Simulation summary

formula; case; functional; remark; result
TiN(100) (clean surface); "MoCl5 adsorbed on a full inhibitor layer of ethanethiol (bound by EtSH → C2H5S* + ½ H2; 5.0 per nm²), less one molecule per cell,, supercell area of 1.78 nm²"; optB88-vdW//r2SCAN+rVV10; not checked against measurements; non-dissociative adsorption energy (negative if bound) -3.32 eV
amorphous SiO2 with Si-bound CH3 groups at an areal density of 4.1 nm⁻²; "reaction Hf(NEtMe)4 → Hf(NEtMe)3* + NEtMe* (opening one of the surface's Si-O bonds; Hf(NEtMe)4 = tetrakis(ethylmethylamido)hafnium), 1.45 nm² surface unit cell, gas-phase pressure of 10 Pa"; transition-state theory on HSE06-D3(BJ)//r2SCAN+rVV10; "r2SCAN+rVV10 missed its lab check on sticking probabilities; a lower path may exist; may include the release of crowding strain; one patch of a glass that a learned potential made; the saddle covers only part of the step; the slab may have a lower form"; "Arrhenius E_a of the reaction from the adsorbed state at 250 °C 1.86 eV; log10[k(250 °C)/s⁻¹] for the adsorbed precursor state reacting -10.8; log10 of the reverse rate constant in s⁻¹ at 250 °C -4.9; log10 of the reaction probability per impingement at T = 250 °C -21.3"
amorphous HfO2 with 6.7 OH per nm²; "reaction O-[C3H9Si]* + InMe3 → O-InMe2* + [C3H9Si]Me (InMe3 = trimethylindium) at a full inhibitor layer of (dimethylamino)trimethylsilane (bound by SiMe3(NMe2) + H* → SiC3H9* + C2H7N; 2.5 per nm²), 1.19 nm² cell"; rev-vdW-DF2//r2SCAN+rVV10; "not checked against measurements; from a constrained structure, not a true saddle; one patch of a glass that a learned potential made"; "apparent barrier (transition state vs. separated reactants) 1.25 eV; activation energy from the adsorbed state 1.59 eV"
clean (0001) facet of Ru; "reaction Ru(EtCp)2 → C14H17Ru* + H* (by C-H scission; Ru(EtCp)2 = bis(ethylcyclopentadienyl)ruthenium) at a full inhibitor layer of CF3C2H4SH (bound by CF3C2H4SH → C3H4SF3* + ½ H2; 5.7 per nm²), 1.57 nm² surface unit cell, gas-phase pressure of 10 Pa"; transition-state theory on r2SCAN+rVV10; "not checked against measurements; from a constrained structure, not a true saddle; the final products' energy is unknown; with estimated vibrations"; "log10 of the net rate per site in s⁻¹ at 150 °C, ignoring competing reactions -74.1; log10 of the net rate per site in s⁻¹ at 250 °C, ignoring competing reactions -60.2; log10 of the net rate per site in s⁻¹ at 350 °C, ignoring competing reactions -50.8"
NH2- and H-passivated Si(100)-(2×1) with one of each on every dimer and the NH2 groups lined up on a single side of the row; reaction Ru(dmbd)(CO)3 → Ru(dmbd)(CO)2* + CO (Ru(dmbd)(CO)3 = tricarbonyl(2,3-dimethylbutadiene)ruthenium), supercell area of 1.18 nm²; ωB97M-V//r2SCAN+rVV10; r2SCAN+rVV10 missed its lab check on barriers; "activation energy from the adsorbed state 1.59 eV; apparent barrier (transition state vs. separated reactants) 0.93 eV"
clean (0001) facet of Co; "reaction HfCl4 → HfCl3* + Cl* at a full inhibitor layer of butylphosphonic acid (bound by BuPO3H2 → PC4H10O3* + ½ H2; 5.4 per nm²), less one molecule per cell,, 1.47 nm² surface unit cell, gas-phase pressure of 10 Pa"; transition-state theory on optB88-vdW//r2SCAN+rVV10; "not checked against measurements; from a constrained structure, not a true saddle; the inhibitors move aside, over an unknown barrier; the product can fall back, so it assumes a further step that takes 1 s; the top may be a constrained point on the way into the layer; with estimated vibrations"; "log10 of the net rate per site in s⁻¹ at 150 °C, ignoring competing reactions -5.7; log10 of the net rate per site in s⁻¹ at 250 °C, ignoring competing reactions -7.1; log10 of the net rate per site in s⁻¹ at 350 °C, ignoring competing reactions -7.9"
amorphous RuO2 film on Ru(0001) bearing 3.8 OH/nm² (model of the native oxide on Ru); "reaction AlMe3 → C3H8Al* + H* (by C-H scission; AlMe3 = trimethylaluminium), supercell area of 1.57 nm²"; optB88-vdW//r2SCAN+rVV10; "r2SCAN+rVV10 missed its lab check on barriers; a structure isn't fully relaxed; its electronic state is in doubt; one patch of a glass that a learned potential made; other bonds change too; the reference surface relaxed to a lower form"; "apparent barrier (transition state vs. separated reactants) -0.96 eV; largest on-path barrier, referenced to a local minimum along the path 1.74 eV"
native cobalt oxide, modelled as wurtzite CoO(0001) with 5.7 bridging OH/nm²; "reaction O-H* + Ru(tmm)(CO)3 → O-Ru(CO)3(tmm·H)* (Ru(tmm)(CO)3 = tricarbonyl(trimethylenemethane)ruthenium) at a full inhibitor layer of 3-hexyne (bound by hexyne + H* → C6H11*; 2.8 per nm²), 1.40 nm² surface unit cell, gas-phase pressure of 10 Pa"; transition-state theory on rev-vdW-DF2//r2SCAN+rVV10; "not checked against measurements; from a constrained structure, not a true saddle; this method nearly closes the oxide's gap; with estimated vibrations"; "Arrhenius E_a of the reaction from the adsorbed state at 250 °C 3.69 eV; log10[k(250 °C)/s⁻¹] for the adsorbed precursor state reacting -22.7; log10 of the reaction probability per impingement at T = 250 °C -38.3"
bare Cu(111); "RuO4 adsorbed on a full inhibitor layer of octylphosphonic acid (bound by OctPO3H2 → PC8H18O3* + ½ H2; 5.4 per nm²), less one molecule per cell,, 1.48 nm² cell, gas at 10 Pa"; transition-state theory on rev-vdW-DF2//r2SCAN+rVV10; "not checked against measurements; it binds more strongly between the inhibitors; the reference layer relaxed to a lower form; with estimated vibrations"; log10 θ_mol,eq (fractional, non-reactive) at 250 °C -7.9
a-Ta2O5, 4.7 OH·nm⁻², with O-Ru(C5H5)(CO)2* from CpRu(CO)2Et (O-H* + RuCpEt(CO)2 → O-Ru(C5H5)(CO)2* + C2H6); reaction Ru(C5H5)(CO)2* + H2 → RuH(CO)2* + CpH, 1.27 nm² surface unit cell, gas-phase pressure of 10 Pa; transition-state theory on optB88-vdW//r2SCAN+rVV10; "not checked against measurements; a higher saddle may lie on the way; one patch of a glass that a learned potential made; the slab has a lower form"; log10[k(250 °C)/s⁻¹] for the adsorbed precursor state reacting -3.1
clean (110) facet of W; "reaction W(CO)6 → W(CO)5* + CO* at a full inhibitor layer of butanethiol (bound by BuSH → C4H9S* + ½ H2; 6.1 per nm²), 1.48 nm² surface unit cell, gas-phase pressure of 10 Pa"; transition-state theory on optB88-vdW//r2SCAN+rVV10; "not checked against measurements; from a constrained structure, not a true saddle; other bonds change too; the final products' energy is unknown; the inhibitors move aside, over an unknown barrier; the top may be a constrained point on the way into the layer; with estimated vibrations"; "log10 of the net rate per site in s⁻¹ at 150 °C, ignoring competing reactions -67.3; log10 of the net rate per site in s⁻¹ at 250 °C, ignoring competing reactions -55.1; log10 of the net rate per site in s⁻¹ at 350 °C, ignoring competing reactions -46.8"
clean (110) facet of Mo; "reaction MoO2Cl2 → MoO2Cl2* (between the inhibitors) at a full inhibitor layer of hexanethiol (bound by HexSH → C6H13S* + ½ H2; 5.9 per nm²), 1.54 nm² surface unit cell, gas-phase pressure of 10 Pa"; transition-state theory on rev-vdW-DF2//r2SCAN+rVV10; "not checked against measurements; from a constrained structure, not a true saddle; the inhibitors move aside, over an unknown barrier; the top may be a constrained point on the way into the layer; with estimated vibrations"; "Arrhenius E_a of the reaction from the adsorbed state at 400 °C 2.23 eV; log10[k(400 °C)/s⁻¹] for the adsorbed precursor state reacting -4.5; log10 of the reaction probability per impingement at T = 400 °C -17.8"
bare C54-TiSi2(001); "reaction HfCl4 → HfCl3* + Cl* at a full inhibitor layer of pyridine (bound by pyridine → C5H4N* + H*; 3.8 per nm²), less one molecule per cell,, 1.57 nm² cell, gas at 10 Pa"; transition-state theory on rev-vdW-DF2//r2SCAN+rVV10; "not checked against measurements; a higher saddle may lie on the way; the product can fall back, so it assumes a further step that takes 1 s; the slab has a lower form; with estimated vibrations"; "log10 of the net rate per site in s⁻¹ at 150 °C, ignoring competing reactions -18.0; log10 of the net rate per site in s⁻¹ at 250 °C, ignoring competing reactions -14.6; log10 of the net rate per site in s⁻¹ at 350 °C, ignoring competing reactions -12.3"
amorphous MoO3 with 4.1 OH/nm² (model of the native oxide on Mo); "reaction MoCl5 → MoCl4* + Cl* at a full inhibitor layer of (dimethylamino)trimethylsilane (bound by SiMe3(NMe2) + H* → SiC3H9* + C2H7N; 2.7 per nm²), 1.46 nm² surface unit cell, gas-phase pressure of 10 Pa"; transition-state theory on HSE06-D3(BJ)//r2SCAN+rVV10; "not checked against measurements; from a constrained structure, not a true saddle; its electronic state is in doubt; may be too low, as electrons probably enter the slab's coarsely sampled conduction band; one patch of a glass that a learned potential made; with estimated vibrations"; log10[k(400 °C)/s⁻¹] for the adsorbed precursor state reacting 8.5
amorphous Si3N4 film surface with NH2 and NH site densities of 4.3 and 4.3 nm⁻², respectively; reaction N-H* + HfCp(NMe2)3 → N-Hf(NMe2)3* + CpH (HfCp(NMe2)3 = (cyclopentadienyl)tris(dimethylamido)hafnium), 1.16 nm² surface unit cell, gas-phase pressure of 10 Pa; transition-state theory on optB88-vdW//r2SCAN+rVV10; "r2SCAN+rVV10 missed its lab check on sticking probabilities; a lower, reacted state exists; crowded by its periodic images; its edge-sharing tetrahedra may be unusually reactive; one patch of a glass that a learned potential made; the slab has a lower form; with estimated vibrations"; "log10 of the net rate per site in s⁻¹ at 150 °C, ignoring competing reactions -3.9; log10 of the net rate per site in s⁻¹ at 250 °C, ignoring competing reactions -3.9; log10 of the net rate per site in s⁻¹ at 350 °C, ignoring competing reactions -4.0; log10 of the net rate per site in s⁻¹ at 450 °C, ignoring competing reactions -4.0"
clean (111) facet of Pt; "MoO2Cl2 adsorbed on a full inhibitor layer of acetic acid (bound by AcOH → C2H3O2* + ½ H2; 7.2 per nm²), less one molecule per cell,, supercell area of 1.67 nm²"; rev-vdW-DF2//r2SCAN+rVV10; not checked against measurements; non-dissociative adsorption energy (negative if bound) -0.59 eV
OH/H-terminated Si0.5Ge0.5(100) (Si-OH and Ge-H on every dimer, alternating from side to side along the row); "tricarbonyl(trimethylenemethane)ruthenium adsorbed on a full inhibitor layer of (dimethylamino)trimethylsilane (bound by SiMe3(NMe2) + H* → SiC3H9* + C2H7N; 3.3 per nm²), 1.22 nm² surface unit cell, gas-phase pressure of 10 Pa"; transition-state theory on ωB97M-V//r2SCAN+rVV10; "not checked against measurements; one random arrangement of the alloy; with estimated vibrations"; log10 θ_mol,eq (fractional, non-reactive) at 250 °C -9.4
amorphous WO3 with 4.1 OH per nm² (a model of tungsten's native oxide), carrying the product of O-H* + Mo(MeCp)(CO)2(NO) → O-Mo(CO)2(NO)* + MeCpH; reaction Mo(CO)2(NO)* + H2 → Mo(CO)(NO)(H2)* + CO, 1.46 nm² surface unit cell, gas-phase pressure of 10 Pa; transition-state theory on optB88-vdW//r2SCAN+rVV10; "not checked against measurements; an approximate top, which may be no true saddle; includes a rearrangement of the surface; one patch of a glass that a learned potential made; the precursor's own reaction is doubtful"; "Arrhenius E_a of the reaction from the adsorbed state at 250 °C 1.45 eV; log10[k(250 °C)/s⁻¹] for the adsorbed precursor state reacting 0.5"
distorted cubic TaN(100), bare; reaction Hf(NEtMe)4 → Hf(NEtMe)3* + NEtMe* (Hf(NEtMe)4 = tetrakis(ethylmethylamido)hafnium), 1.54 nm² surface unit cell, gas-phase pressure of 10 Pa; transition-state theory on rev-vdW-DF2//r2SCAN+rVV10; "this method missed its lab check on sticking probabilities; a structure isn't fully relaxed; an approximate top, which may be no true saddle; its electronic state is in doubt; the ideal slab's distortion is peculiar to this cell"; "log10 of the net rate per site in s⁻¹ at 150 °C, ignoring competing reactions 3.9; log10 of the net rate per site in s⁻¹ at 250 °C, ignoring competing reactions 3.6; log10 of the net rate per site in s⁻¹ at 350 °C, ignoring competing reactions 3.3; log10 of the net rate per site in s⁻¹ at 450 °C, ignoring competing reactions 3.0"
Cu2O(100) with 5.6 bridging OH per nm² (a model of copper's native oxide), carrying the product of O-H* + Mo(NtBu)2(NMe2)2 → O-Mo(NtBu)2(NMe2)* + HNMe2; reaction Mo(NtBu)2(NMe2)* + H2 → MoH(NtBu)(NHtBu)(NMe2)*, supercell area of 1.43 nm²; rev-vdW-DF2//r2SCAN+rVV10; not checked against measurements; E(adsorbed products) − E(separated reactants) 0.31 eV
clean NiSi(010) (Pnma setting, b the shortest axis); "reaction Hf(NMe2)4 → Hf(NMe2)3* + NMe2* (Hf(NMe2)4 = tetrakis(dimethylamido)hafnium) at a full inhibitor layer of butanethiol (bound by BuSH → C4H9S* + H*; 4.4 per nm²), supercell area of 1.13 nm²"; rev-vdW-DF2//r2SCAN+rVV10; "not checked against measurements; crowded by its periodic images; from a constrained structure, not a true saddle; the slab has a lower form"; activation energy from the adsorbed state 4.71 eV